Formula  Space group  Case  Theory  Remark  Magnetic moment [μB per atom]
MoGaO3  C2/c  (001) surface, 7.8 Å film  DFT (r2SCAN)  not the ground state; doubtful  0.20
MgTm  Pm-3m  (110) surface, 5.4 Å film  DFT (LDA)  -  0.57